Simulation summary

Q: What does r2SCAN+rVV10 give for VW₃ (I4/mmm)?
A: The N(E) within ~0.4 eV of EF is 0.423 states/eV per atom.

Q: What does DFT (PBEsol) give for TaVPd₂ (P4mm)?
A: The N(E) within ~0.4 eV of EF is 0.850 states/eV per atom, the highest phonon frequency at q = 0 for the cell used in the calculation is 258.8 cm-1 and the alloy formation enthalpy from the P4/nmm parent compounds TaPd and VPd is 9.721 meV per atom.

Q: What does vdW-DF3-opt2 give for B2 AlRu (Pm3̄m)?
A: The N(E) within ~0.4 eV of EF is 0.775 states/eV per atom.

Q: What does vdW-DF-cx give for Rh3P2 (P-4m2)?
A: The N(E) within ~0.4 eV of EF is 0.573 states/eV per atom.

Q: What does hybrid DFT (HSE06) give for TiNi₂Si₂ (Fmmm)?
A: The N(E) within ~0.4 eV of EF is 0.485 states/eV per atom and the highest phonon frequency at q = 0 for the cell used in the calculation is 557.0 cm-1.

Q: What does r2SCAN+SOC give for Sr₃Hg₂Mg₂P₄ (P3̄m1)?
A: The N(E) within ~0.4 eV of EF is 0.322 states/eV per atom.

Q: What does DFT (r2SCAN) give for HfV₂AlIn₃ (Fmm2)?
A: The N(E) within ~0.4 eV of EF is 0.567 states/eV per atom, the highest phonon frequency at q = 0 for the cell used in the calculation is 326.8 cm-1 and the alloy formation enthalpy from the I4/mmm parent compounds HfV₂In₄ and HfV₂Al₄ is 21.35 meV per atom.

Q: What does rVV10 give for Sn₁₃C (I4̄m2)?
A: The N(E) within ~0.4 eV of EF is 0.215 states/eV per atom.

Q: What does DFT (PBEsol) give for Ti₆HfNb₂In₃ (Cmmm) (-1.2% biaxial strain parallel to (001))?
A: The N(E) within ~0.4 eV of EF is 1.155 states/eV per atom, the energy relative to the unstrained structure is 2.423 meV per atom and the average in-plane normal stress (+ tensile, − compressive) is -1.748 GPa.

Q: What does SCAN+rVV10 give for ZrAg5 (P4/mmm)?
A: The N(E) within ~0.4 eV of EF is 0.488 states/eV per atom.

Task: estimate the DFT (PBEsol) result for CaMgGe3 (Pmn21).
Answer: N(E) within ~0.4 eV of EF 0.276 states/eV per atom and highest phonon frequency at q = 0 for the cell used in the calculation 311.9 cm-1

Q: What does DFT (PBEsol) give for ordered Sn₂.₅Ge₀.₅C₂ (Imm2)?
A: The N(E) within ~0.4 eV of EF is 0.138 states/eV per atom and the highest phonon frequency at q = 0 for the cell used in the calculation is 590.6 cm-1.

Q: What does hybrid DFT (HSE06) give for Ga₄Al₃N₄As₃ (R3m)?
A: The N(E) within ~0.4 eV of EF is 0.052 states/eV per atom.

Q: What does hybrid DFT (HSE06) give for Zr₂Ti₃VC₆ (P4/mmm)?
A: The N(E) within ~0.4 eV of EF is 0.196 states/eV per atom.

Q: What does hybrid DFT (HSE06) give for Ga₆N₂P₂SbAs (P1) (constrained to the Al₆N₂P₂SbAs lattice)?
A: The N(E) within ~0.4 eV of EF is 0.024 states/eV per atom.

Task: estimate the DFT (LDA) result for V₂Fe₃Al (P4/mmm).
Answer: N(E) within ~0.4 eV of EF 1.009 states/eV per atom, electron spin polarization in an energy window around EF 21.62 % and maximum spin magnetic moment on a single atom 0.656 μB